First-principles data

At the LDA level, In4Ta3NbO16 in C2 (remark: doubtful: it includes the strain energy of another functional's geometry) shows an excess enthalpy over a mechanical mixture of C2 InTaO4 and C2 InNbO4 of -0.719 meV per atom.